LAK on r2SCAN geometries predicts that an O atom (bonded to 3 Ga; 3.96 Å from the defect) at interstitial H (charge -1; as H on metal; nearest metals In at 1.8 Å, In at 2.6 Å, In at 3.2 Å, In at 3.4 Å and Ga at 3.4 Å) in amorphous In-Ga-Zn-O (In:Ga:Zn = 1:2:1) (remark: such values missed their lab check; a learned potential made the glass; usually not the lowest form at this charge; the sign means little, as η is near 1) has a NQCC C_Q for ¹⁷O of -4.60 MHz.
scalar-relativistic r2SCAN gives a neutral Se atom interacting with a neutral Au atom in vacuum (lowest-energy state found, zero impact parameter, as a function of c.m. collision energy) (remark: not checked against measurements) a r_min at 1000 eV of 0.691 angstrom and a r_min at 3000 eV of 0.509 angstrom.
PBE0-D3(BJ)//ωB97X-D3(BJ) predicts that the gas-phase abstraction Pt(MeCp)(CH3)3 + H → Pt(MeCp)(CH2)(CH3)2 + H2 (remark: the same calculation in ωB97M-V missed its lab check on transition metals' reaction enthalpies) has a Δ_rH(298 K) of -13.1 kJ mol⁻¹.
transition-state theory on r2SCAN+rVV10 predicts that tetrakis(dimethylamido)hafnium adsorbed on a full inhibitor layer of bis(dimethylamino)dimethylsilane (bound by SiMe2(NMe2)2 + 2 H* → SiC4H13N* + C2H7N; 2.0 per nm²) on amorphous WO3 with 4.1 OH per nm² (a model of tungsten's native oxide) (1.46 nm² cell) (remark: not checked against measurements; one patch of a glass that a learned potential made; other bonds change too; with estimated vibrations) has an Arrhenius activation energy E_a,des for desorption of the intact molecule, T = 250 °C of 0.63 eV, a log10 of the prefactor of molecular desorption in s⁻¹ at 250 °C of 19.1, a log10 of the rate coefficient for molecular desorption in s⁻¹ at 150 °C of 11.6 and a log10 of the rate coefficient for molecular desorption in s⁻¹ at 250 °C of 13.0.
r2SCAN+rVV10 gives the reaction P=O + H2O → P(OH)-OH of one molecule with one P=O bond in borophosphosilicate glass with three B and two P to 14 Si (modelled as Si28B6P4O75) (at one 1.46 Å bond picked for a low transition state, with the attacked P bonded to 4 O, and the double bond's O to 1 P) (remark: barely checked against measurements; the glass is a bond-switching model; other bonds change too; probably about 0.2 eV too low, to judge by coupled cluster on molecules; a higher saddle may lie on the way) a relative TS energy ΔE_TS (w.r.t. the gas-phase reactant and guest-free glass) of 0.33 eV and an E_act with respect to the molecule's most favorable state next to the bond of 0.55 eV.
r2SCAN+rVV10 predicts that iPrOH adsorbed on fluorinated β-Ga2O3(010), with 2.9 terminal F and 8.7 bridging F per nm² (coverage 0.73 × 10¹⁴ cm⁻², molecular state) (remark: the surface is metastable, as it has a lower form; a bond of the surface opens) has a Bader charge on the adsorbate (net, positive for electron loss) of 0.15 e and an adsorption-induced change in vacuum level, ΔE_vac of -0.79 eV.
DFT-r2SCAN gives P at the Σ17(410)[001] STGB in fcc Cu (replacing copper 2.2 Å from the grain-boundary plane, one solute atom for every 0.79 nm²) (remark: this method missed its lab check) a segregation energy relative to a substitutional site in bulk Cu (negative = favorable segregation) of -0.32 eV.
DFT-HSE06 gives H_i in α-Bi2Te3 (remark: a lower state may be missing; spin-orbit coupling matters here, and is left out; this method missed its lab check) a charge-state transition level (+/−) referenced to the VBM of 0.61 eV and a charge-state transition level (+/−) under the CBM of 0.23 eV.
r2SCAN+rVV10 gives the reaction Mo(MeCp)(CO)2(NO) → O* + C8H7MoNO2* (Mo(MeCp)(CO)2(NO) = dicarbonyl(methylcyclopentadienyl)(nitrosyl)molybdenum) at a full inhibitor layer of acetic acid (bound by AcOH → C2H3O* + O* + ½ H2; 3.9 per nm²), less one molecule per cell, on clean Mo(110) surface (1.54 nm² supercell) (remark: an unconfirmed saddle) a r‡(N–O) for the reacting atoms of 1.61 angstrom, a r‡(N–Mo) for the reacting atoms of 2.06 angstrom and a r‡(O–Mo) for the reacting atoms of 2.04 angstrom.
rev-vdW-DF2//r2SCAN+rVV10 predicts that the reaction MoCp2H2 → MoH(C5H5)2* + H* (MoCp2H2 = bis(cyclopentadienyl)dihydridomolybdenum) at a full inhibitor layer of (dimethylamino)trimethylsilane (bound by SiMe3(NMe2) → SiC5H14N* + ½ H2; 2.0 per nm²) on bare W(110) (1.48 nm² cell) (remark: not checked against measurements; the inhibitors move aside, over an unknown barrier; the top may be a constrained point on the way into the layer) has a ΔE_TS (vs. separated reactants) of 0.51 eV and an increase in TS energy caused by the inhibitor, relative to the uninhibited surface, each at its best site of 4.98 eV.
rev-vdW-DF2 predicts that CC(O)O on Ru(10-15) (remark: this method missed its lab check) has an E_form (ref. CH4(g), H2O(g), H2(g)) of 1.75 eV.
DFT-PBEsol predicts that K_i in hexagonal GaN (most stable configuration on the diffusion path) (remark: not checked against measurements) has an algebraically smallest eigenvalue of P_ij, the elastic dipole tensor, in the +1 charge state with E_F at the valence-band edge (positive if the crystal expands) of 22.6 eV, an intermediate principal value of the elastic dipole tensor (positive = expansive) for charge state +1, Fermi level at the VBM of 24.3 eV and a highest principal component of the elastic dipole tensor, P_max (charge state +1, Fermi level at the valence band maximum, positive for expansion of the host) of 32.9 eV.